DFT results

| compound | symmetry | case | functional | remark | result |
|---|---|---|---|---|---|
| (110) RhAu₂Zn₃ surface | P4/mmm, tetragonal | film thickness 8.6 Å | LDA | doubtful | density of states within about 0.2 eV of the Fermi energy 0.358 states/eV per atom |
| CrIr₃ | Pm3̄m, cubic | - | r2SCAN+SOC | - | density of states within about 0.2 eV of the Fermi energy 0.660 states/eV per atom; maximum atom-resolved spin moment 2.388 Bohr magnetons; largest absolute orbital contribution to an atom's magnetic moment 0.082 Bohr magnetons |
| (100) NbRuNiAl surface | I4̄m2, tetragonal | film thickness 8.0 Å | r2SCAN+rVV10 | - | density of states within about 0.2 eV of the Fermi energy 0.772 states/eV per atom |
| (100) Nb₂Pd surface | Fmmm, orthorhombic | film thickness 9.0 Å | mBEEF | - | density of states within about 0.2 eV of the Fermi energy 1.099 states/eV per atom |
| (010) Y₅ZrSb₆ surface | C2/m, monoclinic | film thickness 6.4 Å | r2SCAN | - | density of states within about 0.2 eV of the Fermi energy 0.576 states/eV per atom |
| CaRuRhC2 | I-4m2 | - | r2SCAN+SOC | - | density of states within about 0.2 eV of the Fermi energy 0.328 states/eV per atom |
| Nb₂Ru | - | (001)-oriented film, thickness ≈ 10 Å, V substituted for the outermost Nb | LDA | - | density of states within about 0.2 eV of the Fermi energy 1.395 states/eV per atom; spin polarization near EF 13.90 %; maximum atom-resolved spin moment 1.565 Bohr magnetons |
| ScMoO2 | R-3m | - | r2SCAN | - | density of states within about 0.2 eV of the Fermi energy 0.472 states/eV per atom; Fermi velocity averaged over the Fermi surface 4.709 10⁵ m/s |